{"formula": "alpha-tin", "xc": "DFT-LDA", "N(E) within ~0.2 eV of EF [states/eV per atom]": 0.054}
{"formula": "V7Ge", "sg": "Pm-3", "xc": "BEEF-vdW", "N(E) within ~0.2 eV of EF [states/eV per atom]": 0.998}
{"formula": "K2TiNbO6", "sg": "Fm-3m", "xc": "MVS", "N(E) within ~0.2 eV of EF [states/eV per atom]": 0.464}
{"formula": "Sn2Ge3", "sg": "R-3m", "xc": "MS-B86bl", "N(E) within ~0.2 eV of EF [states/eV per atom]": 0.080}
{"formula": "Ti2Rh", "sg": "I4/mmm", "case": "-3% uniaxial strain along [001]", "xc": "DFT (PBEsol)", "N(E) within ~0.2 eV of EF [states/eV per atom]": 0.521, "avg. Fermi velocity vF [10⁵ m/s]": 3.846, "strain energy Es [meV per atom]": 8.294, "uniaxial stress (tension positive) [GPa]": -5.968}
{"formula": "Ti3Al5", "sg": "Cmmm", "xc": "WC", "N(E) within ~0.2 eV of EF [states/eV per atom]": 0.684}
{"formula": "Ti2RhAl3", "sg": "P3m1", "xc": "DFT (PBEsol)", "N(E) within ~0.2 eV of EF [states/eV per atom]": 0.635, "G_VRH [GPa]": 44.31, "Young's modulus (Voigt–Reuss–Hill average) [GPa]": 118.2, "elastic constant C11 [GPa]": 172.6, "elastic constant C12 [GPa]": 97.90, "elastic constant C13 [GPa]": 64.43}
{"formula": "PdNiO2", "sg": "R-3m", "case": "+1% biaxial strain in the (0001) plane", "xc": "HSE06 hybrid DFT", "N(E) within ~0.2 eV of EF [states/eV per atom]": 0.464, "avg. Fermi velocity vF [10⁵ m/s]": 3.791, "strain energy Es [meV per atom]": 2.155, "average in-plane stress (tensile positive) [GPa]": 3.196}
{"formula": "Ti2Ni", "sg": "I4/mmm", "case": "+1.2% biaxial strain in the (001) plane", "xc": "WC", "N(E) within ~0.2 eV of EF [states/eV per atom]": 0.759, "avg. Fermi velocity vF [10⁵ m/s]": 3.432}
{"formula": "Cu2ZnAsS4", "sg": "I-42m", "xc": "rev-vdW-DF2", "N(E) within ~0.2 eV of EF [states/eV per atom]": 0.393}
{"formula": "SrCaPt2Ga2", "sg": "P-3m1", "xc": "SOGGA", "N(E) within ~0.2 eV of EF [states/eV per atom]": 0.580}
{"formula": "A15 V3Au", "sg": "Pm-3n", "xc": "r2SCAN meta-GGA", "N(E) within ~0.2 eV of EF [states/eV per atom]": 1.600}